compound  space group  case  functional  defect formation energy [eV]
orthorhombic Cu$_3$La$_2$Pt  Fmmm  neutral copper vacancy defect, copper chemical potential at its upper limit  r2SCAN  0.5
CdGa4Bi4S  R3m  neutral S vacancy, S-rich  r2SCAN+rVV10  2.7
hexagonal AlN$_2$Zr$_3$  P6$_3$/mmc  neutral nitrogen vacancy defect, nitrogen chemical potential at its upper limit  r2SCAN  4.0
orthorhombic CuSi  Immm  neutral copper vacancy defect, copper chemical potential at its upper limit  r2SCAN  0.8
trigonal As$_2$O$_6$Pd  P$\bar{3}$1m  neutral oxygen vacancy defect, oxygen chemical potential at its upper limit  r2SCAN  3.7
orthorhombic SSiY$_2$  Cmcm  neutral sulfur vacancy defect, sulfur chemical potential at its upper limit  r2SCAN  4.8
orthorhombic La$_2$O$_5$Sr$_2$  Cmce  neutral strontium vacancy defect, strontium chemical potential at its upper limit  r2SCAN  7.7
tetragonal Ag$_9$Al$_2$Ca  I4$_1$/amd  neutral calcium vacancy defect, calcium chemical potential at its upper limit  r2SCAN  3.1
monoclinic BaGaN  C2/m  neutral nitrogen vacancy defect, nitrogen chemical potential at its upper limit  r2SCAN  1.3
orthorhombic AgSY$_3$  Pnma  neutral silver vacancy defect, silver chemical potential at its upper limit  r2SCAN  1.4
Y2InN  Cmcm  neutral N vacancy, N-rich  r2SCAN  4.2
tetragonal AgGaMg$_2$S$_4$  I$\bar{4}$2m  neutral magnesium vacancy defect, magnesium chemical potential at its upper limit  r2SCAN  5.9
monoclinic CsSe$_3$Te  P2$_1$/c  neutral selenium vacancy defect, selenium chemical potential at its upper limit  r2SCAN+rVV10  0.6
tetragonal Ag$_3$Cd$_2$In$_3$Se$_8$  P$\bar{4}$  neutral selenium vacancy defect, selenium chemical potential at its upper limit  r2SCAN+rVV10  2.1
monoclinic Bi$_2$MgO$_6$Sn  P2$_1$/c  neutral bismuth vacancy defect, bismuth chemical potential at its upper limit  r2SCAN  5.1
monoclinic BiS$_2$Sc  C2/c  neutral sulfur vacancy defect, sulfur chemical potential at its upper limit  r2SCAN+rVV10  2.6
Cu2MgGeTe4  I-42m  neutral Te vacancy, Te-rich  r2SCAN  2.0
monoclinic Hf$_3$N$_4$Y  C2/m  neutral nitrogen vacancy defect, nitrogen chemical potential at its upper limit  r2SCAN  3.9
TbPt2In  Pnma  neutral Pt vacancy, Pt-rich  r2SCAN  1.8
Ta2MnFe3  P63/mmc  neutral Fe vacancy, Fe-rich  r2SCAN  2.3
CaTi(BO3)2  R-3  neutral O vacancy, O-rich  r2SCAN  6.4
SbSe2  C2/m  neutral Se vacancy, Se-rich  HSE06+D3  0.7
orthorhombic BCaN  Cmcm  neutral nitrogen vacancy defect, nitrogen chemical potential at its upper limit  r2SCAN  2.8
rhombohedral BiLuTe$_3$  R3m  neutral tellurium vacancy defect, tellurium chemical potential at its upper limit  r2SCAN+rVV10  2.0